We ran binary-encounter-Bethe (BEB) theory on Hartree-Fock orbitals with an ωB97M-V threshold on gaseous ZrCpCl (name: chloro(cyclopentadienyl)zirconium) (remark: not checked against measurements; Hartree-Fock's electronic state may differ from DFT's) and found that its electron-impact ionization rate coefficient (Maxwellian electrons, kT = 2 eV) is 1.6e-15 m³/s, its electron-impact ionization rate coefficient (Maxwellian electrons, kT = 3 eV) is 7.9e-15 m³/s, its electron-impact ionization rate coefficient (Maxwellian electrons, kT = 5 eV) is 3.7e-14 m³/s and its electron-impact ionization rate coefficient (Maxwellian electrons, kT = 10 eV) is 1.5e-13 m³/s.

We ran harmonic transition-state theory on rev-vdW-DF2 on the dissociation of adsorbed Ni(NO) into adsorbed Ni and adsorbed NO on the mixed Al/Ni-terminated NiAl(110) surface (remark: this method missed its lab check on barriers; an earlier saddle may be higher) and found that its log10 of the forward rate constant in s⁻¹ (200 °C) is 4.0, its log10 of the forward rate constant in s⁻¹ (300 °C) is 5.2, its log10 of the forward rate constant in s⁻¹ (400 °C) is 6.1 and its log10 of the backward rate constant in s⁻¹ (300 °C, per site at unit coverages) is 8.7.

We ran DFT (r2SCAN) on an O atom (bonded to 3 In; 3.96 Å from the defect) at interstitial H (charge -1; as a hydroxyl; nearest metals Zn at 2.3 Å, Ga at 2.3 Å, In at 2.6 Å, Ga at 2.7 Å and Ga at 3.2 Å) in a-InGaZnO₄ (remark: not checked against measurements; a learned potential made the glass; it may ionize in a larger cell; metals trap two of the electrons, and in HSE06 such forms are almost never as stable as charge +1; includes a lasting rearrangement of the glass; without the cell's charged background, about 0.2 eV higher per unit of positive charge; with the core hole its sign may differ) and found that its initial-state O 1s binding-energy shift (relative to its element's mean in the defect-free film) is -0.63 eV and its initial-state O 1s binding-energy shift (relative to the same atom without the defect) is -0.11 eV.

We ran transition-state theory on optB88-vdW//r2SCAN+rVV10 on the reaction H2 → H* + H* on pristine (110) surface of RuO₂ (1.18 nm² surface unit cell, gas-phase pressure of 10 Pa) (remark: r2SCAN+rVV10 missed its lab check on barriers; its electronic state is in doubt; r2SCAN+rVV10's magnetism here may be an artefact; the product can fall back, so it assumes a further step that takes 1 s) and found that its log10 of the net rate per site in s⁻¹, ignoring competing reactions (150 °C) is -1.1, its log10 of the net rate per site in s⁻¹, ignoring competing reactions (250 °C) is -2.9, its log10 of the net rate per site in s⁻¹, ignoring competing reactions (350 °C) is -4.1 and its log10 of the net rate per site in s⁻¹, ignoring competing reactions (450 °C) is -5.0.

We ran ωB97M-V/SMD//B3LYP-D4 on the SiH(GeH₃)₂-GeH₃ cluster model of SiGe at the first transition state of silicon–germanium bond scission by HF₂⁻ in water (3 further explicit waters, etchant at 1 mol/L, associative path; at this point: Si-F forms and 2 H transfers) and found that its Si-Ge Wiberg bond order (bond to the leaving group) is 0.98, its intrinsic atomic orbital charge on the central Si is 0.35 e, its intrinsic atomic orbital charge on the leaving Ge is 0.21 e and its Si-F Wiberg bond order (forming bond) is 0.17.

When V solute substituting for Mo at the screw dislocation with Burgers vector 1/2⟨111⟩ in molybdenum in Im-3m (b = 1/2⟨111⟩, line direction ⟨111⟩, defect spacing of 8.1 Å along the line) is calculated with DFT (PBEsol) (remark: the same calculation in r2SCAN missed its lab check in other metals; only the best place tried, as it's hardly bound or is repelled), the binding energy to the dislocation (positive if they attract) is 0.02 eV.

When an O atom (bonded to 4 Zn; 2.78 Å from the defect) at an O vacancy holding one H (charge -1; as H on metal; the missing O was bonded to 1 Ga and 3 Zn; nearest metals Zn at 1.5 Å, Zn at 1.6 Å, Zn at 1.8 Å, Zn at 2.0 Å and Zn at 3.3 Å) in amorphous Ga-Zn-O with Ga:Zn = 1:2 is calculated with HSE06 on r2SCAN geometries (remark: such values missed their lab check; a learned potential made the glass; metals trap two of the electrons, and in HSE06 such forms are almost never as stable as charge +1), the quadrupole coupling C_Q of ¹⁷O is 3.22 MHz.

When a Ga atom (with a share of the trapped electrons; neighbours O at 1.89, 1.90, 1.95 and 2.10 Å; nearest metal Ga at 2.38 Å; 1.45 Å from the defect) at an O vacancy holding one H (charge -1; as H on metal; the missing O was bonded to 2 Ga and 2 Zn; nearest metals Ga at 1.4 Å, Ga at 1.7 Å, Ga at 2.1 Å, Ga at 3.0 Å and Ga at 3.6 Å) in amorphous Ga-Zn oxide (Ga:Zn = 5:1) is calculated with DFT (r2SCAN) (remark: not checked against measurements; a learned potential made the glass; metals trap two of the electrons, and in HSE06 such forms are almost never as stable as charge +1; without the cell's charged background, about 0.2 eV higher per unit of positive charge; with the core hole its sign may differ), the initial-state Ga 1s binding-energy shift (relative to its element's mean in the defect-free film) is -0.43 eV and the initial-state Ga 1s binding-energy shift (relative to the same atom without the defect) is -0.41 eV.

We ran PBEsol on HSE06 geometries on N on Si's site next to Pt on Si's site in diamond cubic Si in Fd-3m (charge 0, spin 1/2, about C1 symmetry, nucleus: Si with 4 Si at 2.35 to 2.37 Å, 5.96 Å from the atom with the most spin) (remark: this charge is never the stable one) and found that its net spin on the atom (in its Voronoi cell) is 0.025 electrons.

We ran RPBE//r2SCAN+rVV10 on the reaction N-H* + W(NtBu)2(NMe2)2 → N-W(NtBu)2(NMe2)* + HNMe2 (first ligand exchange) on β-Si₃N₄(0001) with 6.0 surface NH₂ and 6.0 surface NH species per square nanometre (A = 1.50 nm² per surface cell) (remark: r2SCAN+rVV10 missed its lab check on barriers) and found that its activation barrier (from the adsorbed state) is 1.99 eV, its transition-state energy (relative to the separated reactants) is 2.54 eV, its reverse barrier (from the adsorbed products) is 0.59 eV and its overall barrier (largest rise from any state to a later one, desorption included) is 2.54 eV.

We ran hybrid DFT (HSE06) on a vanadium substituent on the W sublattice of unsupported monolayer 2H-WSe₂ and found that its most stable charge with Fermi level in mid gap is -1 e, its highest stable charge is 0.00 e and its lowest stable charge is -1 e.

When CH₂CHCH adsorbed on the Pt(111) surface is calculated with rev-vdW-DF2 (remark: this method missed its lab check), the formation energy (against CH4(g) and H2(g)) is 2.22 eV.

We ran ωB97M(2)//PBE0-D3(BJ) on the gas-phase reaction SiCl3(NHiPr) → SiHCl3 + HN=CMe2 (remark: not checked against measurements) and found that its activation enthalpy at 298 K (one step) is 285.7 kJ/mol.

When the reaction Ir(EtCp)(chd)* + O* → Ir(cyclo[C(CHCH3)CHCHCHCH])(chd)* + OH* on Ir(111) (chd: 1,3-cyclohexadiene) is calculated with harmonic transition-state theory on RPBE//rev-vdW-DF2, the log10 of the forward rate constant in s⁻¹ (200 °C, per site at unit coverages) is 3.5, the log10 of the forward rate constant in s⁻¹ (300 °C, per site at unit coverages) is 5.4, the log10 of the forward rate constant in s⁻¹ (400 °C, per site at unit coverages) is 6.8 and the log10 of the backward rate constant in s⁻¹ (300 °C, per site at unit coverages) is -3.8.

When SiI₃CH₂CHCH₂ adsorbed on the Co/Si termination of CoSi(100) is calculated with r2SCAN+rVV10//rev-vdW-DF2 (remark: the same calculation in rev-vdW-DF2 missed its lab check; the slab's lower magnetic state isn't used), the adsorption energy (negative if bound) is -2.66 eV and the formation energy (against CH4(g), SiH4(g), HI(g) and H2(g)) is -1.58 eV.

When the step from cyclo[C(O)CH₂CH₂CHCHCH₂CH₂CH]* and O* (initial state) to cyclo[C(O)CH₂CHCHCHCH₂CH₂CH]* and OH* (final state) on the Cu(111) facet is calculated with RPBE//rev-vdW-DF2, the activation barrier from the separately adsorbed reactants is 0.72 eV.

We ran DFT (PBEsol) on polar orthorhombic ZrO₂ (space group Pca2_1) with 3.12% of the cations replaced by Ga and 1.56% of the anions replaced by F (mechanically free, single Zr₃₁GaO₆₃F SQS, monodomain, long axis as 1, polarization as 3, sign of P taken from the fluorite reference) (remark: not checked against measurements) and found that its elastic constant C11 is 345 GPa, its elastic constant C22 is 367 GPa, its elastic constant C33 is 365 GPa, its elastic constant C23 is 124 GPa, its elastic constant C13 is 106 GPa and its elastic constant C12 is 134 GPa.

When the V_O–Cu_Zn center in zinc oxide (lowest-energy configuration for each charge state) is calculated with HSEsol (remark: not checked against measurements), the transition level above valence band (+2/+1) is 1.51 eV, the pressure coefficient of the transition level's height above the valence band (+2/+1) is -14 meV/GPa and the pressure coefficient of the transition level's depth below the conduction band (+2/+1) is 29 meV/GPa.

When an O vacancy in amorphous Ga2O3 (180-atom sample no. 4) is calculated with HSE06 + transition-state theory with r2SCAN prefactors (remark: a learned potential made the glass; not checked against measurements; corrected for the glass's own relaxation; a lower path may be missing), the activation energy of the defect's diffusivity (charge +2, 100 to 400 °C) is 1.53 eV and the log10 of the diffusivity's Arrhenius prefactor in cm²/s (charge +2, 100 to 400 °C) is -1.5.

When an isolated Ni adatom at the A-type step (square microfacet) of Co(0001) is calculated with transition-state theory on r2SCAN+rVV10 with RPBE's prefactor (remark: this method missed its lab check on barriers), the rate per path of hopping on the terrace (25 °C) is 8.8e+10 s⁻¹.

When the [Ce(OH)₂(H₂O)₅]⁺ cation in water (capped trigonal prismatic, doublet) is calculated with B3LYP-D4/C-PCM with 12 explicit outer waters, the mean bond length from Ce to hydroxide is 2.346 Å, the mean bond length from Ce to water is 2.632 Å, the mean number of hydrogen bonds donated to the outer waters is 10 and the mean number of hydrogen bonds accepted from the outer waters is 7.

We ran DFT (r2SCAN) on a freestanding 1.71-nm-thick (110)-oriented thin film of nickel disilicide in Fm-3m (9-layer slab at 300 K, current in the [001] direction) (remark: not checked against measurements) and found that its ballistic conductance per width is 11.4 G₀/nm, its ballistic conductance per cross-sectional area is 0.514 ×10¹⁵ S/m², its ratio to the bulk's ballistic conductance per area is 0.984 and its ratio to the bulk's conductivity (at the same constant relaxation time) is 0.828.

When Sr₂Rh in Fm-3m (at the r2SCAN equilibrium geometry) is calculated with PBEsol + Boltzmann transport with a constant mean free path (remark: the same calculation in r2SCAN missed its lab check; the lattice has imaginary phonons at 295 K in one or more functionals), the apparent carrier density from the size of the mean Hall coefficient at 295 K is 5.98 ×10²² cm⁻³ and the Hall mobility at 295 K per nm of mean free path is 0.620 cm²/(V s).

We ran ωB97M-V//ωB97X-D3(BJ) on the gas-phase dissociative ionization e⁻ + RhMe(CO)2 → Rh(CO)2⁺ + CH3 + 2 e⁻ (remark: not checked against measurements; a ground state's spin is unsure) and found that its thermochemical threshold energy at 0 K is 9.94 eV.

We ran r2SCAN+rVV10 on rescaled rev-vdW-DF2 geometries on a substitutional B impurity at a lattice site 4.6 Å beneath the (100) surface of W (B moves off-site on relaxation) (remark: the same calculation in rev-vdW-DF2 missed its lab check on pure metals) and found that its substitution energy (B taken from gaseous BH3 minus 3/2 H2, W returned to solid W) is 2.23 eV.

We ran RPBE-D3//r2SCAN+rVV10 on MgCp2 adsorbed on bare α-Al2O3(0001) (molecularly adsorbed at 0.73 per nm²) (remark: not checked against measurements; partly dissociated, with a bond stretched by over 18%) and found that its adsorption energy (negative if bound) is -3.58 eV.

We ran r2SCAN+rVV10 on the reaction Li(hfac)* → Li vacancy + Li(hfac)(g) at a top Li atom (originally bonded to 5 F) on LiF(100) (surface area of 1.18 nm² per cell) (remark: not checked against measurements) and found that its desorption energy of the etch product is 2.43 eV.

When an O atom (bonded to 3 In and 1 Zn at 2.10 to 2.20 Å) in amorphous In-Ga-Zn oxide (In:Ga:Zn = 1:2:1) (defect-free, quenched sample 3) is calculated with LAK on r2SCAN geometries (remark: such values missed their lab check; a learned potential made the glass), the quadrupole coupling C_Q of ¹⁷O is -2.72 MHz.

When a neutral Si atom on Ge's site in Ge(001)-(2×1)-H surface (A = 1.28 nm² per surface cell) is calculated with HSE06-D3(BJ)//r2SCAN+rVV10 (remark: r2SCAN+rVV10 missed its lab check), the segregation energy from the ninth atomic layer to the sixth atomic layer (negative if favourable) is 0.00 eV.

When Ge2H6 adsorbed on amorphous Si2N2O with 1.7 NH2, 3.4 OH and 3.4 NH per nm² (1.18 nm² cell) is calculated with transition-state theory on rev-vdW-DF2//r2SCAN+rVV10 (remark: not checked against measurements; one patch of a glass that a learned potential made; the slab has a lower form), the log10 of the rate constant of molecular desorption in s⁻¹ (150 °C) is 12.4.

We ran DD-r2SCAN on the point defect Zn_Hf in hafnium silicate in I4₁/amd (lowest-energy configuration for each charge state) (remark: not checked against measurements) and found that its relaxation volume (charge 0) is 1.9 Å³, its slope of the formation energy with tensile biaxial strain in the (001) plane (charge 0) is 52 meV/%, its slope of the formation energy with tensile strain under uniaxial stress along [100] (charge 0, minimum over orientations) is -13 meV/% and its slope of the formation energy with tensile strain under uniaxial stress along [100] (charge 0, maximum over orientations) is 62 meV/%.

When the aqueous equilibrium [Cu(C3H2O4)(H2O)2]⁻ + C3H2O4²⁻ ⇌ [Cu(C3H2O4)2(H2O)]³⁻ + H2O (ligand, in any protonation state: malonate) is calculated with ωB97M-V/SMD//B3LYP-D4 with no outer waters (remark: this method missed its lab check; the method's mean absolute error on like measurements is 8.1 log units), the log10 of the binding constant at 25 °C is 3.2 and the standard Gibbs energy of reaction at 25 °C is -18.1 kJ/mol.